Calculated properties

solid Nb(C11H19N2)3Cl2 (C11H19N2 has SMILES CC(C)(C)c1cc(C(C)(C)C)[n-]n1), P21/c phase, molecular solid, 4 formula units in each primitive cell; rev-vdW-DF2; mean Nb-Cl bond length: 2.445 Å; mean Nb-N bond length: 2.119 Å; shortest intermolecular C-H contact: 2.69 Å; shortest intermolecular H-H contact: 2.12 Å; shortest intermolecular Cl-H contact: 2.83 Å